PF2O(ads) → PFO(ads) + F(ads) on the Ir(111) surface by harmonic transition-state theory on rev-vdW-DF2 (remark: this method missed its lab check on barriers) => log10 of the forward rate constant in s⁻¹ (200 °C) -1.6, log10 of the forward rate constant in s⁻¹ (300 °C) 1.0, log10 of the forward rate constant in s⁻¹ (400 °C) 2.8, log10 of the backward rate constant in s⁻¹ (300 °C, per site at unit coverages) 6.6
the reaction cyclo[C(CHC)CHCHCHCH]* → cyclo[C(CHC)CCHCHCH]* + H* on Ru(0001) by harmonic transition-state theory on RPBE//rev-vdW-DF2 => log10 of the forward rate constant in s⁻¹ (200 °C) 0.8, log10 of the forward rate constant in s⁻¹ (300 °C) 3.0, log10 of the forward rate constant in s⁻¹ (400 °C) 4.5, log10 of the backward rate constant in s⁻¹ (300 °C, per site at unit coverages) 7.6
reaction MoHCp2* → MoH(Cp)* + (Cp)* on Mo(321) by harmonic transition-state theory on r²SCAN+rVV10//rev-vdW-DF2 (remark: the same calculation in rev-vdW-DF2 missed its lab check on barriers) => log10 of the forward rate constant in s⁻¹ (200 °C) 10.6, log10 of the forward rate constant in s⁻¹ (300 °C) 11.0, log10 of the forward rate constant in s⁻¹ (400 °C) 11.3, log10 of the backward rate constant in s⁻¹ (300 °C, per site at unit coverages) 4.4
elementary step SiHCl2* → SiHCl* + Cl* on the Ru/Si-terminated (110) surface of RuSi in the CsCl structure type by harmonic transition-state theory on optB88-vdW//rev-vdW-DF2 (remark: the same calculation in rev-vdW-DF2 missed its lab check on barriers) => log10 of the forward rate constant in s⁻¹ (200 °C) 4.6, log10 of the forward rate constant in s⁻¹ (300 °C) 6.1, log10 of the forward rate constant in s⁻¹ (400 °C) 7.1, log10 of the backward rate constant in s⁻¹ (300 °C, per site at unit coverages) 10.2
Al-to-Sc ligand transfer on Al/Sc-terminated Al3Sc(111) (Al(CH3CH(CH2)CH3)3Cl* + ScCl2* → Al(CH3CH(CH2)CH3)2Cl* + Sc(CH3CH(CH2)CH3)Cl2*) by harmonic transition-state theory on RPBE//rev-vdW-DF2 (remark: the saddle is only one stage's, and another may be higher; DFT didn't follow the whole path) => log10 of the forward rate constant in s⁻¹ (200 °C, per site at unit coverages) 8.5, log10 of the forward rate constant in s⁻¹ (300 °C, per site at unit coverages) 9.3, log10 of the forward rate constant in s⁻¹ (400 °C, per site at unit coverages) 9.8, log10 of the backward rate constant in s⁻¹ (300 °C, per site at unit coverages) 2.8
the reaction Al(C2H5)3* → Al(C2H5)2* + C2H5* on Al-terminated θ-CuAl2(001) precovered with 8.2 Cl per nm², 1.46 nm² cell by harmonic transition-state theory on r²SCAN+rVV10//rev-vdW-DF2 (remark: the same calculation in rev-vdW-DF2 missed its lab check on clean surfaces' barriers; the surface itself rearranges; may be too fast, as any rise to the separated fragments isn't counted) => log10 of the forward rate constant in s⁻¹ (200 °C) 3.6, log10 of the forward rate constant in s⁻¹ (300 °C) 5.0, log10 of the forward rate constant in s⁻¹ (400 °C) 5.9
SiH2N(CH3)2* dissociation to SiHN(CH3)2* + H* on Si-terminated RhSi(011), a MnP-type structure indexed with b < a < c by harmonic transition-state theory on rev-vdW-DF2 (remark: this method missed its lab check on barriers) => log10 of the forward rate constant in s⁻¹ (200 °C) 8.6, log10 of the forward rate constant in s⁻¹ (300 °C) 9.4, log10 of the forward rate constant in s⁻¹ (400 °C) 10.0, log10 of the backward rate constant in s⁻¹ (300 °C, per site at unit coverages) 9.7
bond scission in adsorbed CH2N yielding HCN* + H* on the Si/Ti-terminated (131) plane of the C54 polymorph of TiSi2 (Miller indices for a < b < c) by harmonic transition-state theory on RPBE//rev-vdW-DF2 => log10 of the forward rate constant in s⁻¹ (200 °C) 0.9, log10 of the forward rate constant in s⁻¹ (300 °C) 3.0, log10 of the forward rate constant in s⁻¹ (400 °C) 4.5
the reaction Al(N(CH3)2)F2* → AlF2* + N(CH3)2* on Al-terminated Al3Ta(110) by harmonic transition-state theory on r²SCAN+rVV10//rev-vdW-DF2 (remark: the same calculation in rev-vdW-DF2 missed its lab check on barriers) => log10 of the forward rate constant in s⁻¹ (200 °C) 0.9, log10 of the forward rate constant in s⁻¹ (300 °C) 3.1, log10 of the forward rate constant in s⁻¹ (400 °C) 4.6, log10 of the backward rate constant in s⁻¹ (300 °C, per site at unit coverages) 9.7, log10 of the reaction probability per collision from the gas (300 °C) 0.0
RhO(acac)(ads) → RhO(ads) + acac(ads) on Rh(111), acac: acetylacetonate by harmonic transition-state theory on optB88-vdW//rev-vdW-DF2 (remark: the same calculation in rev-vdW-DF2 missed its lab check on barriers; DFT didn't follow the whole path) => log10 of the forward rate constant in s⁻¹ (200 °C) -0.6, log10 of the forward rate constant in s⁻¹ (300 °C) 1.9, log10 of the forward rate constant in s⁻¹ (400 °C) 3.6, log10 of the backward rate constant in s⁻¹ (300 °C, per site at unit coverages) 9.2
reaction Mo(Cp)* → Mo(cyclo[CCHCHCHCH])* + H* on Si-terminated Mo3Si(110) by harmonic transition-state theory on RPBE//rev-vdW-DF2 => log10 of the forward rate constant in s⁻¹ (200 °C) -5.8, log10 of the forward rate constant in s⁻¹ (300 °C) -2.7, log10 of the forward rate constant in s⁻¹ (400 °C) -0.5, log10 of the backward rate constant in s⁻¹ (300 °C, per site at unit coverages) 4.8
N(CH3)2* → CH3NCH2* + H* on the Al-terminated RuAl(100) surface by harmonic transition-state theory on rev-vdW-DF2 (remark: this method missed its lab check on barriers) => log10 of the forward rate constant in s⁻¹ (200 °C) 2.4, log10 of the forward rate constant in s⁻¹ (300 °C) 4.4, log10 of the forward rate constant in s⁻¹ (400 °C) 5.7, log10 of the backward rate constant in s⁻¹ (300 °C, per site at unit coverages) 7.1
CH3N(CH2)CH3(ads) → CH3N(CH)CH3(ads) + H(ads) on the Co(0001) surface by harmonic transition-state theory on optB88-vdW//rev-vdW-DF2 (remark: the same calculation in rev-vdW-DF2 missed its lab check on barriers) => log10 of the forward rate constant in s⁻¹ (200 °C) 7.9, log10 of the forward rate constant in s⁻¹ (300 °C) 8.8, log10 of the forward rate constant in s⁻¹ (400 °C) 9.5, log10 of the backward rate constant in s⁻¹ (300 °C, per site at unit coverages) 7.9
CH2* → CH* + H* on the Si-terminated NiSi2(111) surface by harmonic transition-state theory on rev-vdW-DF2 (remark: this method missed its lab check on barriers) => log10 of the forward rate constant in s⁻¹ (200 °C) -1.7, log10 of the forward rate constant in s⁻¹ (300 °C) 0.9, log10 of the forward rate constant in s⁻¹ (400 °C) 2.7, log10 of the backward rate constant in s⁻¹ (300 °C, per site at unit coverages) 4.8
ligand-loss step Al(CH3CH(CH2)CH3)Cl_ads → AlCl_ads + CH3CH(CH2)CH3_ads on the Al/Co-terminated CoAl(110) slab by harmonic transition-state theory on r²SCAN+rVV10//rev-vdW-DF2 (remark: the same calculation in rev-vdW-DF2 missed its lab check on barriers; the slab's lower magnetic state isn't used) => log10 of the forward rate constant in s⁻¹ (200 °C) 7.9, log10 of the forward rate constant in s⁻¹ (300 °C) 8.6, log10 of the forward rate constant in s⁻¹ (400 °C) 9.1, log10 of the backward rate constant in s⁻¹ (300 °C, per site at unit coverages) 5.6
surface reaction SiHF3* → SiHF2* + F* on the Si-terminated PtSi(011) surface (axes b < a < c) by harmonic transition-state theory on r²SCAN+rVV10//rev-vdW-DF2 (remark: the same calculation in rev-vdW-DF2 missed its lab check on barriers) => log10 of the forward rate constant in s⁻¹ (200 °C) 3.9, log10 of the forward rate constant in s⁻¹ (300 °C) 5.3, log10 of the forward rate constant in s⁻¹ (400 °C) 6.2, log10 of the backward rate constant in s⁻¹ (300 °C, per site at unit coverages) -4.6, log10 of the reaction probability per collision from the gas (300 °C) -7.8
the reaction Al(dmap)Cl* → AlCl* + dmap* on Al/Ni-terminated NiAl(110), dmap: 1-dimethylamino-2-propoxide by harmonic transition-state theory on rev-vdW-DF2 (remark: this method missed its lab check on barriers; DFT didn't follow the whole path) => log10 of the forward rate constant in s⁻¹ (200 °C) 0.4, log10 of the forward rate constant in s⁻¹ (300 °C) 2.6, log10 of the forward rate constant in s⁻¹ (400 °C) 4.2, log10 of the backward rate constant in s⁻¹ (300 °C, per site at unit coverages) 10.9
the reaction cyclo[CH(SiI2)CHCHCHCH]* → cyclo[CH(SiI)CHCHCHCH]* + I* on Si-terminated tetragonal MoSi2(112) by harmonic transition-state theory on RPBE//rev-vdW-DF2 (remark: the surface itself rearranges) => log10 of the forward rate constant in s⁻¹ (200 °C) 7.9, log10 of the forward rate constant in s⁻¹ (300 °C) 8.7, log10 of the forward rate constant in s⁻¹ (400 °C) 9.2, log10 of the backward rate constant in s⁻¹ (300 °C, per site at unit coverages) 3.1
CHCCHC(ads) → CCHCC(ads) + H(ads) on IrAl(110) with mixed Al/Ir termination by harmonic transition-state theory on optB88-vdW//rev-vdW-DF2 (remark: the same calculation in rev-vdW-DF2 missed its lab check on barriers; a much lower path may exist) => log10 of the forward rate constant in s⁻¹ (200 °C) 0.7, log10 of the forward rate constant in s⁻¹ (300 °C) 3.0, log10 of the forward rate constant in s⁻¹ (400 °C) 4.6, log10 of the backward rate constant in s⁻¹ (300 °C, per site at unit coverages) 4.5
Al(N(CH3)2)2* + TiF4* → Al(N(CH3)2)2F* + TiF3* on the Al-terminated Al3Ti(110) surface by harmonic transition-state theory on r²SCAN+rVV10//rev-vdW-DF2 (remark: the same calculation in rev-vdW-DF2 missed its lab check on barriers) => log10 of the forward rate constant in s⁻¹ (200 °C, per site at unit coverages) 6.5, log10 of the forward rate constant in s⁻¹ (300 °C, per site at unit coverages) 7.6, log10 of the forward rate constant in s⁻¹ (400 °C, per site at unit coverages) 8.4
dissociation of adsorbed Ta(CH3O)(NH) to adsorbed Ta(CH3O) and NH on N-terminated ε-TaN(10-11) by harmonic transition-state theory on r²SCAN+rVV10//rev-vdW-DF2 (remark: the same calculation in rev-vdW-DF2 missed its lab check on barriers; the saddle has no imaginary mode on a rigid slab) => log10 of the forward rate constant in s⁻¹ (200 °C) 3.6, log10 of the forward rate constant in s⁻¹ (300 °C) 5.2, log10 of the forward rate constant in s⁻¹ (400 °C) 6.3, log10 of the backward rate constant in s⁻¹ (300 °C, per site at unit coverages) 7.4
CH3CH2OH(ads) → CH2CH2OH(ads) + H(ads) on the W(110) surface by harmonic transition-state theory on RPBE//rev-vdW-DF2 => log10 of the forward rate constant in s⁻¹ (200 °C) 3.4, log10 of the forward rate constant in s⁻¹ (300 °C) 4.9, log10 of the forward rate constant in s⁻¹ (400 °C) 5.9, log10 of the backward rate constant in s⁻¹ (300 °C, per site at unit coverages) 2.8, log10 of the reaction probability per collision from the gas (300 °C) -9.5
reaction cyclo[CH(SiH3)CHCHCHCH]* → (Cp)* + SiH3* on Sc/Si-terminated ScSi(010) (axes c < a < b) by harmonic transition-state theory on rev-vdW-DF2 (remark: this method missed its lab check on barriers; the program warned about an electronic state) => log10 of the forward rate constant in s⁻¹ (200 °C) 9.1, log10 of the forward rate constant in s⁻¹ (300 °C) 9.9, log10 of the forward rate constant in s⁻¹ (400 °C) 10.4
reaction Co(tmeda)Cl* → CoCl* + tmeda* on Co/Si-terminated CoSi(100) precovered with 15.4 Si per nm², 1.56 nm² cell, tmeda: tetramethylethylenediamine by harmonic transition-state theory on r²SCAN+rVV10//rev-vdW-DF2 (remark: the same calculation in rev-vdW-DF2 missed its lab check on clean surfaces' barriers; the surface itself rearranges; an adsorbed state may be short-lived; the saddle has no imaginary mode on a rigid slab; the layer is metastable; a lower path, on which other bonds change too, may exist; DFT didn't follow the whole path; the saddle is mainly another motion than the bond's breaking; the slab's lower magnetic state isn't used) => log10 of the forward rate constant in s⁻¹ (200 °C) 1.0, log10 of the forward rate constant in s⁻¹ (300 °C) 3.3, log10 of the forward rate constant in s⁻¹ (400 °C) 5.0